Calculated properties

r2SCAN+rVV10 gives a film of YScO3(110) on MoN(11-20) (remark: an idealized interface; this method failed its lab check) an inverse interfacial capacitance density in the static limit of 0.0 m²/F and an additional equivalent oxide thickness (EOT) including ionic relaxation of 0.0 Å.
r2SCAN meta-GGA predicts that a Nb3Sb contact to Ge(110) has a γ_int of 0.68 J/m^2.